- Ru(C2H5)Cl3 adsorbed on the Al/Ru-terminated RuAl(110) surface: rev-vdW-DF2 d_min(Ru–Al), adsorbate Ru to surface Al 2.32 Å, shortest ruthenium-ruthenium bond from adsorbate to surface 2.81 Å, d_min(C–Ru), adsorbate C to surface Ru 2.33 Å, d_min(H–Ru), adsorbate H to surface Ru 1.75 Å, d_min(Cl–Ru), adsorbate Cl to surface Ru 2.37 Å, d_Ru–C of the adsorbed species 2.09 Å